HfNaS2 (space group R-3m)
functional: r²SCAN+rVV10
enthalpy of formation: -1.69 eV/atom

CsHgSb (space group P-6m2)
functional: r²SCAN+rVV10
enthalpy of formation: -0.48 eV/atom

NbSe4TaTl2 (space group P-6m2)
functional: r²SCAN
enthalpy of formation: -0.81 eV/atom

PtRb3Sb (space group Cmcm)
functional: r²SCAN+rVV10
enthalpy of formation: -0.33 eV/atom

dimagnesium silicate (space group P-3m1)
functional: r²SCAN
enthalpy of formation: -3.01 eV/atom
experimental value: Mg2SiO4 (forsterite, Pnma): formation enthalpy -3.177 eV/atom (298 K)

Ru3B5 (space group P-6m2)
functional: r²SCAN
enthalpy of formation: -0.33 eV/atom

I6K2MgSn (space group R3)
functional: r²SCAN+rVV10
enthalpy of formation: -1.15 eV/atom

Ru2Ta5V (space group I4/mmm)
functional: r²SCAN+rVV10
enthalpy of formation: -0.30 eV/atom

Cl3InTe2Zn2 (space group C2)
functional: r²SCAN
enthalpy of formation: -0.96 eV/atom

Lu4PtTe4 (space group P-43m)
functional: r²SCAN+rVV10
enthalpy of formation: -1.16 eV/atom

F2Na2O5Ta2 (space group Cm)
functional: r²SCAN
enthalpy of formation: -3.04 eV/atom

Cd2PbAs2 (space group P-3m1)
functional: r²SCAN
enthalpy of formation: -0.18 eV/atom